SOGGA predicts that the (10-10) surface of Zr6SnBi2 (P-62m) (13.3 Å film) (remark: doubtful: it includes the strain energy of another functional's geometry) has a surface energy of 1.54 J/m².

HSE06 gives RhIr3 (Pm-3m, #221) a computed band gap of 0.00 eV.